According to r2SCAN, TlLa2VMo2O12 (space group C2/c) has a Debye velocity vD of 2.57 km s⁻¹, a max. P-wave velocity VP over all directions of 5.47 km s⁻¹, a lowest elastic wave velocity along any direction of 1.80 km s⁻¹, a polycrystalline acoustic impedance of 26.9 MRayl and an amorphous limit of the lattice thermal conductivity at 300 K from the Cahill model of 0.79 W/m·K.
At the r2SCAN level, Cs2ZnPb (space group Cmcm, orthorhombic) shows a Debye velocity vD of 0.91 km s⁻¹, a max. P-wave velocity VP over all directions of 2.22 km s⁻¹, a lowest elastic wave velocity along any direction of 0.34 km s⁻¹, a polycrystalline acoustic impedance of 8.9 MRayl and an amorphous limit of the lattice thermal conductivity at 300 K from the Cahill model of 0.15 W/m·K.
According to r2SCAN+U, K4ZnMnV4O14 (space group P-4) has a Debye velocity vD of 2.76 km s⁻¹, a max. P-wave velocity VP over all directions of 5.36 km s⁻¹, a lowest elastic wave velocity along any direction of 2.31 km s⁻¹, a polycrystalline acoustic impedance of 13.7 MRayl and an amorphous limit of the lattice thermal conductivity at 300 K from the Cahill model of 0.76 W/m·K.
According to r2SCAN+U, MgNiO2 (space group P4/mmm) has a Debye velocity vD of 5.41 km s⁻¹, a max. P-wave velocity VP over all directions of 8.34 km s⁻¹, a lowest elastic wave velocity along any direction of 4.82 km s⁻¹, a polycrystalline acoustic impedance of 42.9 MRayl and an amorphous limit of the lattice thermal conductivity at 300 K from the Cahill model of 1.62 W/m·K.